First-principles data

| formula | symmetry | system | functional | remark | top optical phonon [cm-1] |
|---|---|---|---|---|---|
| CsLuO2 | P63/mmc, hexagonal | at the lattice parameters of RbLuO2 | PET-OMAD-S (machine-learned potential) | without LO-TO splitting | 484 |
| B2 LuZn | - | - | PBEsol+SOC | without LO-TO splitting | 143 |
| Ga3Al2N3P2 | R3m, rhombohedral | - | PET-OMAD-S (machine-learned potential) | without LO-TO splitting | 706 |
| InAu2ZnGa | P3m1, trigonal | - | PET-MAD-S 1.6 (machine-learned potential) | without LO-TO splitting | 163 |
| stannite Cu2ZnGeSe4 | I-42m, tetragonal | -2% (001) biaxial strain | r²SCAN | without LO-TO splitting | 272 |
| SrCuPb | P63/mmc, hexagonal | - | PET-MAD-S 1.6 (machine-learned potential) | without LO-TO splitting | 157 |
| InGa3As4 | Pmm2, orthorhombic | -0.5% (010) biaxial strain | GGA-PBEsol | without LO-TO splitting | 263 |
| Sn2GePb5 | Cmm2 | - | GGA-PBEsol | without LO-TO splitting | 185 |
| LuScAs2O8 | I-4m2, tetragonal | under +1.5% shear between [001] and [100] | GGA-PBEsol | without LO-TO splitting | 884 |
| SrAl2Si2O8 | P-3, trigonal | at the lattice parameters of BaAl2Si2O8 | r²SCAN | without LO-TO splitting | 1149 |
| Cd3HgS2Te2 | R3m | - | Stillinger-Weber (force field) | without LO-TO splitting | 353 |
| BeZn4SSe4 | R3m, rhombohedral | - | GGA-PBEsol | without LO-TO splitting | 525 |
| SnSi4C | Imm2 | at 4 GPa | PET-OMat-S (machine-learned potential) | without LO-TO splitting | 565 |
| Sc3As2S | Immm | at 15 GPa | HSE | without LO-TO splitting | 360 |
| CdZnGe2Bi4 | I-4, tetragonal | -1.5% (001) biaxial strain | MACE-MPA-0 (machine-learned potential) | without LO-TO splitting | 169 |
| CsRbSe | F-43m | - | BEEF-vdW | without LO-TO splitting | 85 |
| Cd4SeTe3 | I-42m, tetragonal | - | r2SCAN+D3(BJ)-ATM | without LO-TO splitting | 174 |
| BaAs3 | C2/m | -0.8% biaxial strain in the (001) plane | PET-OMAD-S (machine-learned potential) | without LO-TO splitting | 243 |
| AcF2I | P-3m1, trigonal | - | rVV10 | without LO-TO splitting | 322 |
| CaZn5O6 | P31m, trigonal | - | GGA-PBEsol | without LO-TO splitting | 574 |
| K2HfTeO6 | Fm-3m, cubic | uniaxial [001] strain of +1.2% | r2SCAN+D3(BJ) | without LO-TO splitting | 851 |
| Hf3CN2 | P-62m, hexagonal | - | GGA-PBEsol | without LO-TO splitting | 545 |
| Ga3BP4 | P-4m2 | - | GGA-PBEsol | without LO-TO splitting | 636 |
| Mg3Sn2ZnO6 | Pm, monoclinic | - | r2SCAN+rVV10 | without LO-TO splitting | 566 |
| TiNbAlN | P-6m2, hexagonal | - | PET-MAD-S 1.6 (machine-learned potential) | without LO-TO splitting | 518 |
| MnFe2Ru | I4/mmm | - | optPBE-vdW | without LO-TO splitting | 220 |
| YNiSb | P63/mmc, hexagonal | at the lattice parameters of YNiAs | GGA-PBEsol | without LO-TO splitting | 355 |
| Hg2STe | P-4m2, tetragonal | +1% (001) biaxial strain | r²SCAN | without LO-TO splitting | 204 |
| SrAg2PbS4 | I-42m, tetragonal | uniaxial strain ∥ [100]: +1.5%, transverse dimensions constant | r²SCAN | without LO-TO splitting | 288 |
| InSnSb2 | Cmmm, orthorhombic | at the lattice parameters of AuSnSb2 | GGA-PBEsol | without LO-TO splitting | 155 |
| Pb2MgSnS4 | P2/m, monoclinic | at the lattice parameters of Pb2MgSnSe4 | r²SCAN | without LO-TO splitting | 222 |
| Ta2Co3Al | Cmmm, orthorhombic | - | r²SCAN | without LO-TO splitting | 396 |